DFT results

Within DFT-r2SCAN, LaGdO3 (Pnma) is found to have a 4f-projected electron count per Gd site in the occupied bands of 7.1, a VBM-referenced center of mass of the occupied Gd 4f partial DOS of -1.72 eV, a 2p-projected electron count per O site in the occupied bands of 4.8 and a VBM-referenced center of mass of the occupied O 2p partial DOS of -1.42 eV.
Within DFT-r2SCAN, Np2Mo3Si4 (P21/c) is found to have a 3p-projected electron count per Si site in the occupied bands of 2.6 and a band center ε_3p − E$_F$ of occupied Si states of -3.43 eV.
CeRh$_2$P$_2$ (P4/nmm, No. 129) was studied in DFT-r2SCAN, where its 5d-projected electron count per Ce site in the occupied bands equals 2.4, its band center ε_5d − E$_F$ of occupied Ce states equals -3.18 eV, its 4f-projected electron count per Ce site in the occupied bands equals 1.1, its band center ε_4f − E$_F$ of occupied Ce states equals -0.64 eV, its 4d-projected electron count per Rh site in the occupied bands equals 8.2 and its band center ε_4d − E$_F$ of occupied Rh states equals -3.49 eV.
Within r2SCAN+rVV10, CSO3ClF3 (P21/c) is found to have a 2p-projected electron count per O site in the occupied bands of 4.7, a VBM-referenced center of mass of the occupied O 2p partial DOS of -2.82 eV, a 2p-projected electron count per F site in the occupied bands of 5.3 and a VBM-referenced center of mass of the occupied F 2p partial DOS of -4.48 eV.
Within r2SCAN+U, triclinic Tl3UCl7 (P1, #1) is found to have a 6s-projected electron count per Tl site in the occupied bands of 1.9, a VBM-referenced center of mass of the occupied Tl 6s partial DOS of -3.39 eV, a 6p-projected electron count per Tl site in the occupied bands of 0.7, a 6d-projected electron count per U site in the occupied bands of 2.1, a 5f-projected electron count per U site in the occupied bands of 2.7 and a VBM-referenced center of mass of the occupied U 5f partial DOS of -0.78 eV.
Li$_2$TaSbO$_6$ (R3, No. 146) was studied in DFT-r2SCAN, where its 5d-projected electron count per Ta site in the occupied bands equals 2.3, its VBM-referenced center of mass of the occupied Ta 5d partial DOS equals -3.45 eV, its 5s-projected electron count per Sb site in the occupied bands equals 0.6, its VBM-referenced center of mass of the occupied Sb 5s partial DOS equals -7.76 eV, its 5p-projected electron count per Sb site in the occupied bands equals 1.0 and its VBM-referenced center of mass of the occupied Sb 5p partial DOS equals -4.57 eV.
Within DFT-r2SCAN, WO3 (P21/c) is found to have a 5d-projected electron count per W site in the occupied bands of 3.0, a VBM-referenced center of mass of the occupied W 5d partial DOS of -4.47 eV, a 2p-projected electron count per O site in the occupied bands of 4.8 and a VBM-referenced center of mass of the occupied O 2p partial DOS of -2.79 eV.
RbPdRu$_2$O$_8$ (C2/m, No. 12) was studied in DFT-r2SCAN, where its 4p-projected electron count per Rb site in the occupied bands equals 6.0, its VBM-referenced center of mass of the occupied Rb 4p partial DOS equals -10.35 eV, its 4d-projected electron count per Pd site in the occupied bands equals 8.2, its VBM-referenced center of mass of the occupied Pd 4d partial DOS equals -3.25 eV, its 4d-projected electron count per Ru site in the occupied bands equals 5.4 and its VBM-referenced center of mass of the occupied Ru 4d partial DOS equals -6.06 eV.
Within DFT-r2SCAN, Ba6Pt3Bi (P21/m) is found to have a 5p-projected electron count per Ba site in the occupied bands of 6.0, a band center ε_5p − E$_F$ of occupied Ba states of -14.07 eV, a 5d-projected electron count per Pt site in the occupied bands of 9.6, a band center ε_5d − E$_F$ of occupied Pt states of -2.79 eV, a 6s-projected electron count per Bi site in the occupied bands of 1.9 and a band center ε_6s − E$_F$ of occupied Bi states of -10.08 eV.
Within r2SCAN+rVV10, LaCmPo$_6$ (Amm2, No. 38) is found to have a 5d-projected electron count per La site in the occupied bands of 2.0, a band center ε_5d − E$_F$ of occupied La states of -2.28 eV, a 4f-projected electron count per La site in the occupied bands of 0.2, a band center ε_4f − E$_F$ of occupied La states of -1.22 eV, a Cm 6d orbital occupancy per atom of 2.0 and a Cm 6d band centre vs. E$_F$ (occupied states) of -2.77 eV.
Within DFT-r2SCAN, SrY$_2$IrO$_6$ (P2$_1$/c, No. 14) is found to have a 4d-projected electron count per Y site in the occupied bands of 1.2, a VBM-referenced center of mass of the occupied Y 4d partial DOS of -4.18 eV, a 5d-projected electron count per Ir site in the occupied bands of 6.7, a VBM-referenced center of mass of the occupied Ir 5d partial DOS of -3.27 eV, a 2p-projected electron count per O site in the occupied bands of 5.0 and a VBM-referenced center of mass of the occupied O 2p partial DOS of -3.73 eV.
Within DFT-r2SCAN, strontium monofluoride (SrF) (Fddd, No. 70) is found to have a 2p-projected electron count per F site in the occupied bands of 5.8 and a band center ε_2p − E$_F$ of occupied F states of -7.91 eV.
Li2Fe3SbO8 (P63mc) was studied in r2SCAN+U, where its 3d-projected electron count per Fe site in the occupied bands equals 5.6, its VBM-referenced center of mass of the occupied Fe 3d partial DOS equals -5.94 eV, its 5s-projected electron count per Sb site in the occupied bands equals 0.7, its VBM-referenced center of mass of the occupied Sb 5s partial DOS equals -8.56 eV, its 5p-projected electron count per Sb site in the occupied bands equals 1.1 and its VBM-referenced center of mass of the occupied Sb 5p partial DOS equals -5.13 eV.
Within DFT-r2SCAN, Nb2Ga3Al3 (P-4m2) is found to have a 3p-projected electron count per Al site in the occupied bands of 1.9 and a band center ε_3p − E$_F$ of occupied Al states of -4.45 eV.
Within DFT-r2SCAN, Gd$_6$Co$_2$Ga (Immm, No. 71) is found to have a 4s-projected electron count per Ga site in the occupied bands of 1.2, a band center ε_4s − E$_F$ of occupied Ga states of -6.05 eV, a 4p-projected electron count per Ga site in the occupied bands of 2.5 and a band center ε_4p − E$_F$ of occupied Ga states of -1.50 eV.
La$_8$PtAu$_2$ (C2/m, No. 12) was studied in DFT-r2SCAN, where its 5d-projected electron count per Au site in the occupied bands equals 9.4 and its band center ε_5d − E$_F$ of occupied Au states equals -4.95 eV.
Within DFT-r2SCAN, NaZn$_2$(SeO$_3$)$_2$(OH) (Pnma, No. 62) is found to have a 3d-projected electron count per Zn site in the occupied bands of 10, a VBM-referenced center of mass of the occupied Zn 3d partial DOS of -4.09 eV, a 1s-projected electron count per H site in the occupied bands of 0.3, a VBM-referenced center of mass of the occupied H 1s partial DOS of -6.15 eV, a 4p-projected electron count per Se site in the occupied bands of 2.1 and a VBM-referenced center of mass of the occupied Se 4p partial DOS of -4.73 eV.
CaLa$_2$C (P-3m1, No. 164) was studied in DFT-r2SCAN, where its 5d-projected electron count per La site in the occupied bands equals 2.1, its 4f-projected electron count per La site in the occupied bands equals 0.1, its band center ε_4f − E$_F$ of occupied La states equals -1.64 eV, its 2p-projected electron count per C site in the occupied bands equals 3.1 and its band center ε_2p − E$_F$ of occupied C states equals -1.88 eV.
Within r2SCAN+U, Tl$_2$Fe$_2$O$_7$ (R-3m, No. 166) is found to have a 6s-projected electron count per Tl site in the occupied bands of 0.8, a band center ε_6s − E$_F$ of occupied Tl states of -6.28 eV, a 6p-projected electron count per Tl site in the occupied bands of 0.7, a band center ε_6p − E$_F$ of occupied Tl states of -4.03 eV, a 3d-projected electron count per Fe site in the occupied bands of 5.6 and a band center ε_3d − E$_F$ of occupied Fe states of -6.20 eV.
LaIr$_2$Ge$_2$ (P4/nmm, No. 129) was studied in DFT-r2SCAN, where its 4s-projected electron count per Ge site in the occupied bands equals 1.4, its band center ε_4s − E$_F$ of occupied Ge states equals -9.36 eV, its 4p-projected electron count per Ge site in the occupied bands equals 2.8 and its band center ε_4p − E$_F$ of occupied Ge states equals -3.92 eV.
Within r2SCAN+U, MnIrO4 (Cmmm) is found to have a 3d-projected electron count per Mn site in the occupied bands of 4.8, a band center ε_3d − E$_F$ of occupied Mn states of -4.61 eV, a 5d-projected electron count per Ir site in the occupied bands of 6.5, a band center ε_5d − E$_F$ of occupied Ir states of -4.18 eV, a 2p-projected electron count per O site in the occupied bands of 4.9 and a band center ε_2p − E$_F$ of occupied O states of -4.69 eV.
MoO(AsO$_4$) (P4/n, No. 85) was studied in r2SCAN+U+rVV10, where its 4d-projected electron count per Mo site in the occupied bands equals 3.5, its VBM-referenced center of mass of the occupied Mo 4d partial DOS equals -4.64 eV, its 4s-projected electron count per As site in the occupied bands equals 0.5, its VBM-referenced center of mass of the occupied As 4s partial DOS equals -9.99 eV, its 4p-projected electron count per As site in the occupied bands equals 1.1 and its VBM-referenced center of mass of the occupied As 4p partial DOS equals -6.17 eV.
La$_2$FeRhSi$_2$ (P-4m2, No. 115) was studied in DFT-r2SCAN, where its 4d-projected electron count per Rh site in the occupied bands equals 8.3, its band center ε_4d − E$_F$ of occupied Rh states equals -3.06 eV, its 3p-projected electron count per Si site in the occupied bands equals 2.9 and its band center ε_3p − E$_F$ of occupied Si states equals -2.87 eV.
Within DFT-r2SCAN, Ir$_4$ZnAl$_3$ (Pmmm, No. 47) is found to have a 5d-projected electron count per Ir site in the occupied bands of 8.3, a band center ε_5d − E$_F$ of occupied Ir states of -3.36 eV, a 3d-projected electron count per Zn site in the occupied bands of 10, a band center ε_3d − E$_F$ of occupied Zn states of -7.30 eV, a 3p-projected electron count per Al site in the occupied bands of 2.2 and a band center ε_3p − E$_F$ of occupied Al states of -5.07 eV.